According to a collision-limit estimate on ωB97M(2)//PBE0-D3(BJ) with Lindemann falloff, the gas-phase reaction SiF(CH3)3 → SiF(CH3)2 + CH3 (remark: not checked against measurements) has a log k upper limit (base 10, k in s⁻¹) at 300 °C and 100 Pa N2 of -17.8.
At the a collision-limit estimate on ωB97M-V//PBE0-D3(BJ) with Lindemann falloff level, the gas-phase reaction Al(N(CH3)2)2(CH3O) → Al(N(CH3)2)(CH3N)(CH3O) + CH3 (remark: not checked against measurements) shows a log k upper limit (base 10, k in s⁻¹) at 300 °C and 100 Pa N2 of -13.3.